{"compound": "bare Mo(110)", "system": "surface Mo atom (bonded to 10 Mo, and to N and Ti of the adsorbate; 0.2 Å above the adsorbate-free surface's top heavy atom) beside intact adsorbed Ti(NMe2)4, coverage 0.89 per nm²", "method": "RPBE ΔSCF on r²SCAN+rVV10 geometries", "remark": "its lab check passed, but had no case like this", "molybdenum 3d5/2 electron binding energy below the Fermi level after calibration against a single experimental peak [eV]": 227.72, "Mo 3d5/2 binding energy shift relative to the substrate peak [eV]": -0.18}